We ran r2SCAN+rVV10 on (1,5-cyclooctadiene)dimethylplatinum adsorbed on hydroxylated α-Al2O3(0001), with 15.3 bridging OH per nm² (coverage 0.73 per nm², intact) and found that its nearest nonbonded approach of adsorbate Pt to surface H is 2.85 angstrom and its largest Δr(Pt–C) upon adsorption is 0.024 angstrom.

We ran r2SCAN+rVV10 on Pt(MeCp)Me3 adsorbed on β-Si3N4(0001) with 6.0 NH2 and 6.0 NH per nm² (coverage 0.67 per nm², intact) and found that its nearest nonbonded approach of adsorbate Pt to surface H is 3.03 angstrom and its largest Δr(Pt–C) upon adsorption is -0.020 angstrom.